r2SCAN+rVV10 run on Li2InGaSe4 (space group I-4) finished: energy above the ground-state hull = 1 meV per atom, cohesive energy of the solid = 3.50 eV atom⁻¹, density ρ = 4.38 g/cm³
r2SCAN run on TiGeSi (space group Cmcm) finished: optical dielectric constant (real part, 633 nm) = 14, optical dielectric constant (imaginary part, 633 nm) = 24
r2SCAN run on orthorhombic Ba₃SrO₄ (space group #65) finished: bandgap pressure coefficient αP = -40.4 meV/GPa, calculated volume deformation potential of the band gap aV = 3.20 eV, calculated hydrostatic deformation potential of the lowest direct gap (dE/d ln V) = 3.20 eV, B = 79.1 GPa
HSE06 run on rhombohedral ZnCrF₆ (space group #148) finished: calculated lowest direct bandgap = 3.20 eV
r2SCAN run on orthorhombic TiIr (space group #63) finished: partial DOS of Ti 3d states at EF per eV and Ti atom = 0.35, partial DOS of Ir 5d states at EF per eV and Ir atom = 0.098
r2SCAN run on CsCl-type LuHg (space group Pm-3m) finished: optical dielectric constant (real part, 633 nm) = 1.3, optical dielectric constant (imaginary part, 633 nm) = 18
HSE06 run on rhombohedral MgHfO₃ (space group #161) finished: calculated Eg = 6.93 eV
r2SCAN run on Pu3CSb (space group Pm-3m) finished: plasma frequency ωp = 1.84 eV, Fermi velocity vF (rms) = 1.13 ×10⁵ m/s, ρλ = 27.5 ×10⁻¹⁶ Ω m², spin polarization of the current = -41 %